Cs2RbTiF6 (I4/m), Cl-on-F substitution (6-fold site), site fraction 1/18; SevenNet-0 (machine-learned potential); substitution energy: 1.9 eV
Zr2Ta2MoC5 (Imm2), Se substituting for C (site 2 of 5), 1 in 15; r2SCAN+SOC; density of states N(E) averaged over approximately EF ± 0.4 eV: 0.329 states/eV per atom
Ag4PdSn (C2); AM05 (remark: doubtful: it includes the strain energy of another functional's geometry); formation energy per atom: -0.1 eV per atom
(100) Hf4VN4 surface (I4/m), slab thickness = 3.4 Å; HSE06; total magnetic moment per atom: 0.4 μ_B/atom
(100) V8Ir surface (I4/mmm), slab thickness = 4.4 Å; PET-OMAD-S (machine-learned potential); specific surface energy: 3.1 J/m^2
CaZn2Sb2 (Amm2), (110) surface, 12.2 Å film; r2SCAN (remark: doubtful: the cells may differ in a second way, such as a distortion that only some of them made, so their differences needn't come from the stated change); ionization potential: 4.3 eV
Na3NbS2Se2 (Fmm2); HSE06; computed widest band gap in the vicinity of the Fermi level: 2.329 eV; computed energy gap between occupied and unoccupied states: 2.329 eV
Mg4Pb4S7Se (C2/m), Li-on-Mg substitution (next to 5 S and 1 Se), site fraction 1/8; HSE06; computed widest band gap in the vicinity of the Fermi level: 1.040 eV; computed energy gap between occupied and unoccupied states: 0.000 eV
Hg2Zn5S6Te (R3m), Bi substituting for S (site 2 of 6), 1 in 18; HSE06 (remark: doubtful); total spin moment ms of the cell: 0.000 μB; largest atomic spin magnetic moment: 0.043 μB
RhNiZn2 (P4/mmm), neutral Ni-on-Zn antisite, 32-atom cell, from the pure elements; MACE-MPA-0 (machine-learned potential); formation enthalpy: 1.1 eV
In4P3Sb (P1); HISS; computed widest band gap in the vicinity of the Fermi level: 0.892 eV; computed energy gap between occupied and unoccupied states: 0.892 eV
Mg2Pd3Sb (P-3m1), (11-20) surface, 4.5 Å film; r2SCAN+D3(BJ); specific surface energy: 1.2 J/m^2